Calculations on the BaPdAs (11-20) surface (P-6m2) (film 10.8 angstroms in thickness) with r2SCAN+SOC yield a surface energy γ of 0.86 J m-2. With GGA-PBEsol, we obtain for Cu substituting for Ir (site 3 of 3) in Ca2Ir4NiP3 (P-4m2) (1 in 12) (remark: doubtful: it relaxed to a cell whose proportions differ from the given one's by over 8%) an energy of substitution of 0.28 eV. With r2SCAN meta-GGA, we obtain for a neutral F vacancy in AgNiSO4F (P-1) (32-atom cell) a maximum spin magnetic moment on a single atom of 1.722 μB. Calculations on FeB4 (iron tetraboride) (P6_3/mmc) with GGA-PBEsol yield a unit-cell parameter a of 2.854 Å and a cell parameter along the c axis of 9.944 Å. With GGA-PBEsol, we obtain for the IrRhZnSi (110) surface (F-43m) (film 4.2 angstroms in thickness) a surface energy γ of 1.74 J m-2. With r2SCAN meta-GGA, we obtain for PbSn5Se6 (C2/m) a unit-cell parameter a of 7.401 Å, a unit cell dimension b of 12.81 Å and a cell parameter along the c axis of 7.402 Å. Calculations on the (001) face of Ce2S3 (cerium(III) sulfide) (Pnma) (film 7.6 angstroms in thickness) with GGA-PBEsol yield a total magnetic moment per atom of 0.40 μB/atom. Calculations on Cr substituting for vanadium in Rb2VAs2 (Ibam) (site fraction 1/6) with optPBE-vdW yield a net spin magnetic moment per cell of 6.999 μB and a maximum spin magnetic moment on a single atom of 2.388 μB. With PET-OMat-S (machine-learned potential), we obtain for ordered Fe2CoSn0.5Si0.5 (P-4m2) a bulk modulus B_0 of 191 GPa. Calculations on Zn substituting for Al (site 2 of 2) in ordered In0.5Al0.5Sb (R3m) (site fraction 1/8) with r2SCAN meta-GGA yield an energy of substitution of 0.57 eV. With HISS, we obtain for the Ca3FeN3 (001) surface (Cmcm) (film 5.0 angstroms in thickness) a maximum spin magnetic moment on a single atom of 2.489 μB. Calculations on a (11-20) thin film of SrAlSiH (about 8 Å thick, with chlorine in place of the outermost hydrogen) with HISS yield a CBM depth below vacuum of 3.48 eV. Calculations on LaYCd6 (P4/mmm) with SevenNet-0 (machine-learned potential) yield a bulk modulus B_0 of 52 GPa. With PET-OMat-S (machine-learned potential), we obtain for ordered Sn0.25Ge0.75S0.5Se0.5 (R3m) (remark: without LO-TO splitting) a top zone-centre optical mode of 260 cm⁻¹. Calculations on a neutral vacant As site (site 4 of 5) in In4Ga3P2As5 (R3m) (calculated in a cell of 42 atoms) with SCAN+rVV10 (remark: doubtful: the moment doesn't fit the electron count, so bands are partly filled on this k-mesh) yield a net spin magnetic moment per cell of 0.873 μB and a maximum spin magnetic moment on a single atom of 0.090 μB. With optB88-vdW, we obtain for Ti2AlC (R3m) an electronic DOS in a window of about ±0.4 eV centered on the Fermi energy of 0.462 states/eV per atom.